Calculated properties

Compound  Symmetry  System  Theory  Remark  Result
Ta2W2Cu  No. 139  -  r2SCAN+rVV10  -  mean atomic volume 15.8 Å³ per atom
Al5N2As3  R3m  -  DFT-r2SCAN  -  E_form -0.57 eV/atom
BNbO4  F-43m  -  RPA@r2SCAN  -  E_form -2.53 eV/atom
M'-GdTaO4  -  under biaxial strain of -1% in the (001) plane  DFT-PBEsol  -  theoretical energy gap 3.48 eV
SnMgSeTe  P63mc  -  DFT-HSE06  -  theoretical energy gap 1.23 eV
Cd3HgS2Se2  R3m  -  SevenNet-0 (machine-learned potential)  -  lowest ω_opt(Γ) (< 0 if imaginary) 25.70 cm^-1
La3CuGe3  No. 44  under biaxial strain of -2% in the (001) plane  DFT-r2SCAN  without LO-TO splitting  highest optical phonon frequency at Γ 239 cm^-1
AgLiCu2Br4  No. 23  using the KLiCu2Br4 cell parameters  DFT-r2SCAN  without LO-TO splitting  highest optical phonon frequency at Γ 266 cm^-1